Simulation summary

In₃Rb₃Te₄I₄ (space group P222) by DFT (r2SCAN) → net magnetic moment μ 0.00 μ_B/atom
AgI (silver monoiodide) (space group Cmcm) by DFT (r2SCAN) → net magnetic moment μ 0.00 μ_B/atom
TiRu2Be (space group Fm-3m) by DFT (PBE) → net magnetic moment μ 0.00 μ_B/atom
ScC (scandium monocarbide) (space group Immm) by DFT (r2SCAN) → net magnetic moment μ 0.00 μ_B/atom
KLaF4 (space group P-6) by DFT (r2SCAN) → net magnetic moment μ 0.00 μ_B/atom
CaZnSb2 (space group P4/nmm) by r²SCAN+rVV10 → net magnetic moment μ 0.00 μ_B/atom
Be₄MgS₅ (space group P2₁) by DFT (r2SCAN) → net magnetic moment μ 0.00 μ_B/atom
ScBiBa₂O₅ (space group I4mm) by DFT (r2SCAN) → net magnetic moment μ 0.00 μ_B/atom
PaRaO₂N (space group P4/mbm) by DFT (r2SCAN) → net magnetic moment μ 0.00 μ_B/atom
PbO (space group P4/nmm) by rev-vdW-DF2 → net magnetic moment μ 0.00 μ_B/atom
hexagonal GST225 by r²SCAN+D4 → net magnetic moment μ 0.00 μ_B/atom
Mg2HfTiO6 (space group R3) by r²SCAN+rVV10 → net magnetic moment μ 0.00 μ_B/atom
BiSrCl (space group P4/nmm) by r²SCAN+rVV10 → net magnetic moment μ 0.00 μ_B/atom
Ca₃SbAs (space group R3̄) by r²SCAN+rVV10 → net magnetic moment μ 0.00 μ_B/atom
TiTe (space group P63/mmc) by DFT (r2SCAN) → net magnetic moment μ 0.00 μ_B/atom
Ca4Pt3 (space group P4/mmm) by DFT (PBEsol) → net magnetic moment μ 0.00 μ_B/atom
Li5Ca9(BO3)7F2 (space group P1) by DFT (r2SCAN) → net magnetic moment μ 0.00 μ_B/atom
perovskite caesium calcium hydride by DFT (r2SCAN) → net magnetic moment μ 0.00 μ_B/atom
CsICl₄ (space group I4/mcm) by rev-vdW-DF2 → net magnetic moment μ 0.00 μ_B/atom
Ga2Al4Si5P5 (space group P-4m2) by DFT (r2SCAN) → net magnetic moment μ 0.00 μ_B/atom
AlGaPt₂Ta₂ (space group Pmmn) by hybrid DFT (HSE06) → net magnetic moment μ 0.00 μ_B/atom
La3Al (space group Pm-3m) by DFT (r2SCAN) → net magnetic moment μ 0.00 μ_B/atom
beta-gallium monosulfide by DFT (r2SCAN) → net magnetic moment μ 0.00 μ_B/atom
Li₆NHBr₂ (space group Fm3̄m) by r²SCAN+D4 → net magnetic moment μ 0.00 μ_B/atom
NiLiSb (space group F4̄3m) by DFT (PBEsol) → net magnetic moment μ 0.00 μ_B/atom
Hf4CN3 (space group I4/mmm) by DFT (PBEsol) → net magnetic moment μ 0.00 μ_B/atom
SbAsO₃ (space group C2/c) by r²SCAN+rVV10 → net magnetic moment μ 0.00 μ_B/atom
Sr3CaH4Br4 (space group P4mm) by HSE06+D3 → net magnetic moment μ 0.00 μ_B/atom
Y₅S₄ (space group R3̄m) by DFT (r2SCAN) → net magnetic moment μ 0.00 μ_B/atom
GaMg₃N (space group Pm3̄m) by DFT (PBEsol) → net magnetic moment μ 0.00 μ_B/atom
ScLi₂IO₆ (space group R3) by DFT (r2SCAN) → net magnetic moment μ 0.00 μ_B/atom
Zn3F7 (space group Cmmm) by DFT (PBEsol) → net magnetic moment μ 0.00 μ_B/atom